DFT results

Calculations on the reaction O-H* + SiMe2(nOct)(NMe2) → O-SiMe2(nOct)* + HNMe2 (SiMe2(nOct)(NMe2) = (dimethylamino)dimethyl(octyl)silane) on amorphous Al2O3 with 7.2 OH per nm² (2.22 nm² cell, gas at 10 Pa) with transition-state theory on optB88-vdW//r²SCAN+rVV10 (remark: r2SCAN+rVV10 missed its lab check on sticking probabilities; a lower path may exist; one patch of a glass that a learned potential made; the slab has a lower form) yield a log10 of the rate constant of the reverse reaction in s⁻¹ at 250 °C of -1.0 and a log10 of the reactive sticking coefficient at 250 °C of -3.6.

With r²SCAN, we obtain for cubic Mo (molybdenum) (Im3̄m) (pure shear stress on the (112) plane in the [1̄1̄1] direction) a volume strain εV under 19.2% applied shear strain of 1.3 % and a volume strain εV under 21% applied shear strain of 1.5 %.